Calculated properties

Formula	Symmetry	Case	experimental value	Method	Remark	Result
Ag₂Al₂Te₃Se	C2	-	-	AMSET without the carriers' screening of phonons (r2SCAN's bands fitted to HSE06's, with spin-orbit coupling)	-	AMSET-calculated electron mobility μe at 600 K 189 cm²/Vs; maximum n-type power factor at 600 K (AMSET) 6.0 μW/(cm K²); n-type Seebeck coefficient S (10¹⁹ cm⁻³, 600 K, AMSET) -171 μV K⁻¹; peak dimensionless figure of merit for electron carriers at 600 K with an assumed phonon thermal conductivity κph 0.29; AMSET electron mobility along the second-best axis at 600 K 186 cm²/Vs; Fröhlich scattering rate for electrons in the pristine material at 600 K 48.6 per ps
Ba₁₁Cd₈Bi₁₄	C2/m	-	-	Meep, on r2SCAN	-	polarization extinction ratio (PER) of the wire grid at 365 nm 29.6 dB; transmittance of the wire-grid polariser at a wavelength of 365 nm 66 %
BaNbS₃	Pm-3m	(211) facet	-	r2SCAN meta-GGA	-	surface energy per unit area 0.52 J/m2
LaInO	P4/nmm	-	-	r2SCAN meta-GGA	-	formation energy per atom -2.28 eV atom⁻¹
PbTi₃O₇	P2₁/m	-	-	r2SCANh	-	electronic dielectric constant 5.56; min. optical phonon freq. (Γ point) 53 1/cm; wavenumber of the highest vibrational mode at the Brillouin zone center with TO–LO splitting 928 1/cm
Sc₂BiSb	R-3m	-	-	r2SCAN, with independent particles	-	film extinction coefficient at 365 nm 2.57; refractive index n of the film at 365 nm 2.75
Mg₂Al₃CrS₈	R-3m	-	-	r2SCAN meta-GGA	without scattering by spins	lattice contribution to the thermal conductivity along a at room temperature (Boltzmann transport, r2SCAN functional) 11.52 W/m·K; component of the lattice thermal conductivity tensor along b at room temperature (DFT-r2SCAN, BTE) 11.52 W/m·K; lattice contribution to the c-axis thermal conductivity at room temperature from Boltzmann transport theory at the r2SCAN level 13.77 W/m·K; r2SCAN-BTE orientationally averaged lattice thermal conductivity at room temperature in the isotopically pure limit 12.39 W/m·K; κL along the highest-κ direction at room temperature (r2SCAN, BTE) 13.77 W/m·K
rock-salt HfB	-	-	HfB (phase not stated): formation enthalpy = -47 kcal/mol (298 K)	r2SCAN meta-GGA	-	formation energy per atom -0.47 eV atom⁻¹
Mg₂Ga₂SeS₄	P-3m1	-	-	fully quasi-harmonic phonons in HSE06+D3 (with r2SCAN's k-mesh correction)	-	directionally averaged coefficient of linear thermal expansion at room temperature from HSE06 within the full quasiharmonic approximation 10.0 10⁻⁶/K
ErCrO₄	I4₁/a	-	-	r2SCAN+U	4f moments left out; the magnetic order is undecided	maximum local magnetic moment 0.80 Bohr magnetons; μ0M 0.00 T; energy of the lowest non-ferromagnetic order relative to the ferromagnetic state -1 meV per magnetic atom
Ba₅Bi₃	P6₃/mcm	(0001) facet	-	r2SCAN+rVV10	may be polar	surface energy per unit area 0.54 J/m2
ZnAl2GeN4	Pmn21	-	-	r2SCAN+D4	-	formation energy per atom -1.04 eV atom⁻¹